We ran HSE06-D3(BJ)//r²SCAN+rVV10 on the reaction Ru(C6H6)(chd·H)* + H2 → RuH(C6H6)* + chd·H2 on amorphous SiO2 with 4.1 OH per nm², carrying the product of O-H* + Ru(C6H6)(chd) → O-Ru(C6H6)(chd·H)* (cell footprint 1.45 nm²) (remark: not checked against measurements; a lower path may exist; one patch of a glass that a learned potential made; the precursor's own reaction is doubtful; the reference surface relaxed to a lower form; the slab has a lower form) and found that its energy barrier with respect to the adsorbed state is 1.19 eV and its transition-state energy relative to the separated reactants is 1.09 eV.
When the etch step (*Ge)2(*SiCl)SiCl + HCl(g) → (*Ge)(*SiCl)SiCl2 + *GeH (HCl breaking the Si-Ge back bond; Ge in place of two of the site's Si neighbours) on silicon (100) surface in the 2×1 reconstruction with one chlorine atom at each end of every dimer (computational cell spanning 1.18 nm² in the surface plane) is calculated with r²SCAN+rVV10 (remark: this method missed its lab check on barriers), the reaction barrier measured from the adsorbed initial state is 1.69 eV, the transition-state energy relative to the separated reactants is 1.52 eV, the backward barrier is 1.28 eV and the overall energy barrier (largest rise from any state to a later one) is 1.69 eV.